Computed values

We ran r²SCAN+rVV10 on polar orthorhombic (Pca21) HfO2 with In on 12.5% of the cation sites and Nb on 12.5% of the cation sites (stress-free, one quasi-random Hf24In4Nb4O64 cell, uniform polarization reversal through the tetragonal structure) (remark: the tetragonal structure is no minimum here, so the path may pass by others) and found that its transition-state volume per cation is 33.36 Å3 and its calculated band gap Eg (at the transition state) is 3.63 eV. We ran HSE06 (partly with r²SCAN force constants) + T-matrix and Boltzmann transport on sodium incorporated on the aluminum sublattice (Na_Al) in zinc-blende AlP (BTE-RTA, T = 300 K, q = -2, n_def = 1e20 cm⁻³, carrier-phonon scattering not included) (remark: the same calculation in r2SCAN missed its lab check on dopants that give free carriers; the defect's scattering is probably a little low) and found that its 50% accumulation frequency of the lattice thermal conductivity is 2.3 THz and its MFP at the 50% point of the phonon thermal conductivity accumulation function is 140 nm. We ran PBEsol ΔSCF on r²SCAN+rVV10 geometries on a Cl atom (in Cl3Hf; bonded to Hf; one of 3 alike) of the adsorbed product of the step O-H* + HfCl4 → O-HfCl3* + HCl on β-Si3N4 (0001) facet functionalized with OH at 6.0/nm² and NH at 6.0/nm² (adsorbed at a surface density of 0.67 × 10¹⁴ per cm²) (remark: its lab check passed, but had no case like this; the surface is metastable, as it has a lower form; the product may have lower forms) and found that its Cl 2p3/2 core ionization energy (relative to the vacuum level of the surface with no adsorbate, calibrated using one experimental peak) is 205.44 eV. When AlH(CH3)2F_ads → AlH(CH3)2_ads + F_ads on aluminum-terminated Al3Ta(110) is calculated with rev-vdW-DF2 (remark: this method missed its lab check), the Ea from the adsorbed reactant is 0.60 eV. When the platinum-hydrogen pair (Pt_Si–H_i) in diamond cubic Si (charge 0, spin 1/2, about Cs symmetry, nucleus: Si with 3 Si at 2.35 to 2.37 Å and 1 Pt at 2.38 Å, 2.38 Å from the atom with the most spin) is calculated with hybrid DFT (HSE06), the local spin population from Voronoi analysis is 0.015 electrons, the s-orbital spin population in the atom's PAW sphere is -0.002 electrons, the atomic p spin population ρp (PAW sphere) is -0.004 electrons and the d-projected spin magnetization within the atom's PAW sphere is 0.005 electrons. We ran DFT (r2SCAN) on O impurity at the Σ5 (310)[001] symmetric tilt grain boundary in face-centered cubic Rh (0.91 nm² per solute atom) (remark: only its sign was checked against measurements) and found that its change in Griffith work of interfacial separation per solute atom (Rice-Wang, negative if embrittling), solute at the energetically preferred site on either fracture surface is -2.10 eV and its change in work of separation per unit area (solute at its most stable site on either fracture surface) is -0.37 J m-2. When dissociative electron attachment to gas-phase SiH(NSi2H6) forming NSi2H6⁻ and SiH is calculated with PBE0-D3(BJ)//ωB97X-D3(BJ) (remark: not checked against measurements), the thermochemical threshold at 0 K is 1.65 eV. When gaseous W(CO)3(N2)⁻ (doublet, anion of: tricarbonyl(dinitrogen)tungsten) is calculated with ωB97X-D3(BJ), the minimum W–C distance between central atom and ligand is 1.918 Å, the max. central atom-ligand distance d(W-C) is 1.945 Å, the center-to-ligand W-N separation is 2.099 Å, the θ_min(C–W–C) is 84 °, the largest carbon–tungsten–carbon bond angle is 85 ° and the smallest C–W–N valence angle is 118 °. We ran scalar-relativistic CCSD(T) on the potassium–tungsten neutral-atom pair in isolation (lowest-energy electronic solution found, head-on encounter, energy as ECM) (remark: not checked against measurements; lacks spin-orbit coupling, which matters here) and found that its closest-approach distance at 3 eV is 1.972 Å, its closest-approach distance at 10 eV is 1.666 Å, its closest-approach distance at 30 eV is 1.386 Å and its closest-approach distance at 100 eV is 1.085 Å. We ran harmonic transition-state theory on r²SCAN+rVV10//rev-vdW-DF2 on the reaction Ti(N(CH3)2)2Cl* → Ti(N(CH3)2)Cl* + N(CH3)2* on Al-terminated Al3Ti(110) (remark: the same calculation in rev-vdW-DF2 missed its lab check on barriers; may include the slab's own magnetism; the program warned about an electronic state) and found that its log10 of the reverse rate coefficient in s⁻¹ per surface site at 300 °C, for unit coverages of the reacting species is 4.9. When the gas-phase ion-pair formation e⁻ + Ta(NEt)F3 → TaF3⁻ + NEt⁺ (rearranged) + e⁻ is calculated with r²SCAN-D4//ωB97X-D3(BJ) (remark: not checked against measurements), the thermochemical threshold at 0 K is 11.95 eV. We ran PW6B95-D3(BJ)//ωB97X-D3(BJ) on an intermediate formed when In(CH3)3 undergoes gas-phase ligand exchange with AlH3 to yield InH(CH3)2 and AlH2(CH3) (singlet spin state, old bonds retained alongside the new) (remark: not checked against measurements) and found that its enthalpy relative to the separated reactants at 298 K is -110.2 kJ mol⁻¹. We ran harmonic transition-state theory on RPBE//rev-vdW-DF2 on the reaction Hhfac* → hfac* + H* on Ir(111) (Hhfac: hexafluoroacetylacetone (enol), hfac: hexafluoroacetylacetonate) and found that its log10 of the reverse rate coefficient in s⁻¹ per surface site at 300 °C, for unit coverages of the reacting species is 8.8 and its log10 of the reaction probability per gas-surface collision at 300 °C is -13.8. We ran ωB97M-V//ωB97X-D3(BJ) on gaseous InMe(SiH3) (name: methyl(silyl)indium) and found that its weight of In-centered 5p orbitals in the vertical-ionization hole orbital is 44 %, its weight of In-centered 5s orbitals in the vertical-ionization hole orbital is 21 %, its weight of Si-centered 3p orbitals in the vertical-ionization hole orbital is 10 %, its weight of C-centered 2p orbitals in the vertical-ionization hole orbital is 7 %, its weight of H-centered 1s orbitals in the vertical-ionization hole orbital is 6 % and its fraction of the vertically ionized orbital outside the occupied free-atom shells is 8 %. When the reaction Si-O + HF → Si-F + H-O of one molecule with one Si-O bond in non-crystalline MgSiO3 (for cleavage of an individual 1.59 Å Si–O bond chosen for a low-lying transition state, target Si bearing 4 O, departing O shared by 1 Si and 2 Mg at 90° and 135° to that bond) is calculated with rev-vdW-DF2 on r²SCAN+rVV10 geometries (remark: the same calculation in r2SCAN+rVV10 missed its lab check on reaction energies; a learned potential made the glass; other bonds change too; the search is unsure in glasses with a metal; the attacked bond doesn't fully break; counted from a lower form of the glass), the energy of reaction from the separated gas molecule and glass, negative when energetically favored is -0.24 eV. When the gas-phase reaction [Sr(NMe2)2]2 → 2 Sr(NMe2)2 is calculated with ωB97M-V//PBE0-D3(BJ) (remark: not checked against measurements), the dissociation enthalpy (T = 298 K) is 262.4 kJ mol⁻¹, the reaction Gibbs energy, ΔrG, at T = 298 K and p = 1 bar is 209 kJ mol⁻¹, the reaction Gibbs energy, ΔrG, at T = 500 K and p = 1 bar is 171 kJ mol⁻¹ and the reaction Gibbs energy, ΔrG, at T = 700 K and p = 1 bar is 134 kJ mol⁻¹.